According to GGA-PBEsol, CdHg11S12 (Pm) has a theoretical E<sub>gap</sub> of 0.00 eV.
According to HSE, the (0001) facet of TaCo<sub>3</sub> (P6<sub>3</sub>/mmc, no. 194) (film 6.2 angstroms in thickness) has a theoretical E<sub>gap</sub> of 0.00 eV.
According to HSE, the (1 0 0) facet of In<sub>4</sub>GaP<sub>4</sub>As (I-4m2, no. 119) (film 8.2 angstroms in thickness) has a theoretical E<sub>gap</sub> of 1.75 eV.
According to HSE, Pu3Ga (Pm-3m) (remark: not the ground state) has a theoretical E<sub>gap</sub> of 0.00 eV.
According to HSE, In<sub>5</sub>AlAs<sub>2</sub>P<sub>2</sub>Sb<sub>2</sub> (Pm, no. 6) has a theoretical E<sub>gap</sub> of 0.35 eV.
According to r²SCAN, the (1 1 0) facet of NaTl<sub>2</sub>AlF<sub>6</sub> (Fm-3m, no. 225) (film 11.7 angstroms in thickness) has a theoretical E<sub>gap</sub> of 4.57 eV.
At the HSE level, the (1 1 0) facet of RuPtNi<sub>2</sub>Al<sub>2</sub> (P4mm, no. 99) (film 7.9 angstroms in thickness) shows a theoretical E<sub>gap</sub> of 0.00 eV.
According to HSE, the (10-10) facet of Ti<sub>2</sub>Cu<sub>3</sub>Al (P6<sub>3</sub>/mmc, no. 194) (film 4.3 angstroms in thickness) has a theoretical E<sub>gap</sub> of 0.00 eV.
At the HSE level, the (0001) facet of trigonal Na<sub>3</sub>InCl<sub>6</sub> (P-31c, no. 163) (film 12.4 angstroms in thickness) shows a theoretical E<sub>gap</sub> of 5.39 eV.
At the HSE level, a (001)-oriented film of Au<sub>6</sub>Ag<sub>5</sub>In (film thickness ca. 12 Å, Miller indices {110} in the underlying tetragonal lattice, Cu substitution at the outermost Au positions) shows a theoretical E<sub>gap</sub> of 0.00 eV.
According to HSE06+D3, Bi<sub>6</sub>SeS<sub>5</sub>Te<sub>3</sub> (Cm, no. 8) has a theoretical E<sub>gap</sub> of 1.13 eV.
According to HISS, Ca2Ni (Cmcm) has a theoretical E<sub>gap</sub> of 0.00 eV.
At the B3PW91 level, CuCdHgAlSe<sub>4</sub> (I-4, no. 82) shows a theoretical E<sub>gap</sub> of 1.43 eV.
According to GGA-PBEsol, the (1 0 0) facet of SrAu<sub>2</sub>Sn<sub>2</sub> (P2<sub>1</sub>/m, no. 11) (film 9.5 angstroms in thickness) has a theoretical E<sub>gap</sub> of 0.00 eV.
According to HSEsol, Ca<sub>5</sub>Au<sub>4</sub>Ge (P4/mmm, no. 123) has a theoretical E<sub>gap</sub> of 0.00 eV.
According to HSE, CsPdC<sub>2</sub>N<sub>2</sub>Br (I4/mmm, no. 139) has a theoretical E<sub>gap</sub> of 2.52 eV.
At the HISS level, the (1 0 0) facet of EuAu<sub>2</sub>Ge<sub>2</sub> (I4/mmm, no. 139) (film 4.4 angstroms in thickness) shows a theoretical E<sub>gap</sub> of 0.00 eV.
At the HSE level, TaNb<sub>3</sub>Ru (Cm, no. 8) shows a theoretical E<sub>gap</sub> of 0.00 eV.
According to HSE, LiLuS<sub>2</sub> (R-3m, no. 166) has a theoretical E<sub>gap</sub> of 2.97 eV.
At the PBEsol+DMFT level, Ni2Si (Fm-3m) shows a theoretical E<sub>gap</sub> of 0.00 eV. Experimentally, Ni2Si (Pnma) has a band gap of 0 eV (metallic, no gap).
According to N12, the (100) surface of Ti8In (I4/mmm) (17.7 Å film) has a theoretical E<sub>gap</sub> of 0.00 eV.
At the mBEEF level, the (1 1 0) facet of HfFePtAl (F-43m, no. 216) (film 4.4 angstroms in thickness) shows a theoretical E<sub>gap</sub> of 0.00 eV.
At the HISS level, Ir<sub>8</sub>Rh<sub>2</sub>Co (C2/m, no. 12) shows a theoretical E<sub>gap</sub> of 0.00 eV.
At the HSE level, RuIr<sub>2</sub>Co (P4/mmm, no. 123) shows a theoretical E<sub>gap</sub> of 0.00 eV.